Calculated properties

wurtzite zinc(II) oxide (P63mc, hexagonal), Re replacing Zn, charge +2, spin 3/2, about Cs symmetry, nucleus: Zn with 4 O at 1.90 to 2.15 Å, 3.02 Å from the atom with the most spin by PBEsol on HSE06 geometries (remark: another electronic state than HSE06's) -> zinc-67 nuclear quadrupole coupling constant (NQCC) 36.5 MHz, Voronoi spin population of the atom 0.017 electrons
indium gallium zinc oxide (InGaZnO4) (P2/m, monoclinic), Tc replacing Ga, Ga and Zn ordered in rows, charge 0, spin 2, about Cs symmetry, nucleus: Zn with 4 O at 1.97 to 2.03 Å, 3.14 Å from the atom with the most spin, mean of 2 alike by PBEsol on HSE06 geometries -> zinc-67 nuclear quadrupole coupling constant (NQCC) 10.2 MHz, Voronoi spin population of the atom 0.008 electrons
c-indium sesquioxide, defect pair of F replacing O and Zn replacing In, charge +1, spin 1/2, on the In site with 6 O at a mean 2.19 Å, about C1 symmetry, nucleus: Zn with 5 O at 2.04 to 2.12 Å, part of the defect, 2.06 Å from the atom with the most spin by r2SCAN on HSE06 geometries -> zinc-67 nuclear quadrupole coupling constant (NQCC) 13.4 MHz, Voronoi spin population of the atom 0.046 electrons
α-gallium(III) nitride, defect pair of Mn replacing Ga and Zn replacing Ga, charge -1, spin 2, about Cs symmetry, nucleus: Zn with 4 N at 2.02 to 2.09 Å, part of the defect, 3.11 Å from the atom with the most spin by DD-PBE0 on HSE06 geometries -> zinc-67 nuclear quadrupole coupling constant (NQCC) 9.75 MHz, Voronoi spin population of the atom 0.001 electrons
beta-Ga2O3 (C2/m), Al on Ga's site next to Zn on Ga's site, charge 0, spin 1/2, on the Ga site with 4 O at a mean 1.84 Å and the Ga site with 6 O at a mean 2.00 Å, about C1 symmetry, nucleus: Zn with 4 O at 1.89 to 2.03 Å, part of the defect, 2.03 Å from the atom with the most spin by r2SCAN on HSE06 geometries -> zinc-67 nuclear quadrupole coupling constant (NQCC) 25.5 MHz, Voronoi spin population of the atom 0.012 electrons
wurtzite aluminium nitride (P63mc, hexagonal), defect pair of Zn replacing Al and an Al vacancy, charge 0, spin 1, about Cs symmetry, nucleus: Zn with 4 N at 1.98 to 2.04 Å, part of the defect, 3.16 Å from the atom with the most spin by DD-PBE0 on HSE06 geometries (remark: the ground state is unsure; may be spin-contaminated) -> zinc-67 nuclear quadrupole coupling constant (NQCC) 11.8 MHz, Voronoi spin population of the atom -0.011 electrons